First-principles data

orthorhombic AgIn4LiSi2Sr2 [Amm2] by r²SCAN → theoretical density 5.553 g/cm^3, mean NN distance 2.800 angstrom, lattice parameter a 6.341 angstrom, cell length b 6.335 angstrom, unit-cell parameter c 11.99 angstrom
orthorhombic La2ScTe [Cmme] by r²SCAN → theoretical density 5.504 g/cm^3, mean NN distance 3.167 angstrom, lattice parameter a 7.804 angstrom, cell length b 13.13 angstrom, unit-cell parameter c 10.60 angstrom, mean distance between the scandium site and the 6 closest atoms 3.350 angstrom
MnPtS4 [C2/m] by r2SCAN+rVV10 → theoretical density 5.570 g/cm^3, mean NN distance 2.359 angstrom, lattice parameter a 12.42 angstrom, cell length b 3.462 angstrom, unit-cell parameter c 5.958 angstrom, β (conventional cell) 118.3 °
monoclinic HgSe6Sn5 [C2/m] by r²SCAN → theoretical density 6.590 g/cm^3, mean NN distance 2.949 angstrom, lattice parameter a 7.305 angstrom, cell length b 12.68 angstrom, unit-cell parameter c 7.305 angstrom, β (conventional cell) 109.2 °
Cd6Se5S [P-62m] by r²SCAN → theoretical density 6.655 g/cm^3, mean NN distance 2.801 angstrom, lattice parameter a 6.917 angstrom, unit-cell parameter c 6.631 angstrom, mean distance between the cadmium site and the 6 closest atoms 2.841 angstrom
trigonal NiSc3Zn2 [P-3m1] by r²SCAN → theoretical density 5.128 g/cm^3, mean NN distance 2.810 angstrom, lattice parameter a 4.620 angstrom, unit-cell parameter c 5.680 angstrom, mean distance between the nickel site and the 8 closest atoms 2.816 angstrom
monoclinic O2Sm [C2/m] by PBEsol → theoretical density 7.505 g/cm^3, mean NN distance 2.024 angstrom, lattice parameter a 6.500 angstrom, cell length b 3.953 angstrom, unit-cell parameter c 6.342 angstrom, β (conventional cell) 97.95 °
monoclinic NiSe6V2 [C2/m] by r2SCAN+rVV10 → theoretical density 5.899 g/cm^3, mean NN distance 2.391 angstrom, lattice parameter a 12.42 angstrom, cell length b 3.224 angstrom, unit-cell parameter c 10.09 angstrom, β (conventional cell) 117.8 °
orthorhombic In3ScTi2 [Cmmm] by r²SCAN → theoretical density 6.691 g/cm^3, mean NN distance 2.986 angstrom, lattice parameter a 4.313 angstrom, cell length b 12.94 angstrom, unit-cell parameter c 4.315 angstrom, mean distance between the titanium site and the 12 closest atoms 3.039 angstrom
tetragonal CoNi4Pd4 [I4/mmm] by r²SCAN → theoretical density 10.48 g/cm^3, mean NN distance 2.500 angstrom, lattice parameter a 7.824 angstrom, unit-cell parameter c 3.726 angstrom, mean distance between the cobalt site and the 12 closest atoms 2.545 angstrom
tetragonal CoCu2Se4Ti [I-42m] by r²SCAN → theoretical density 5.278 g/cm^3, mean NN distance 2.409 angstrom, lattice parameter a 5.614 angstrom, unit-cell parameter c 10.98 angstrom, mean distance between the titanium site and the 4 closest atoms 2.428 angstrom
trigonal C4SiTa2Ti [P3m1], P3m1 order with 10% unlike pairs by r²SCAN → theoretical density 7.806 g/cm^3, mean NN distance 1.995 angstrom, lattice parameter a 3.288 angstrom, unit-cell parameter c 22.08 angstrom